Calculated properties

Compound; Space group; Case; Method; Calculated absorption onset relative to the band gap [eV]; Spread in the absorption edge across light polarizations [eV]; abs. coeff. (589 nm) [per μm]; Photovoltaic efficiency limit for an absorber thickness of 500 nm [%]; Optical constant n at 589 nm; Δn at 589 nm
(P4S4)(NH3)2; P1, No. 1; gap: HSE06, wavelength: 589, thickness: 500; an independent-particle absorption spectrum (r2SCAN+D4, shifted to HSE06's gap); 0.34; 0.16; 0.00; 1.0; 2.24; 0.087